Mg$_2$ZnSi (space group #38) by r2SCAN meta-GGA -> volume 18.7 Å3/atom
Ba$_4$SiBr$_4$ (space group #2) by PET-OMAD-S (machine-learned potential) -> volume 42.4 Å3/atom